{"formula": "intermetallic Mg6MnGa2", "sg": "P-62m", "case": "(10-10) facet, 6.9 Å thick film", "xc": "DFT (PBEsol)", "remark": "not the ground state", "net magnetic moment [μB/atom]": 0.38}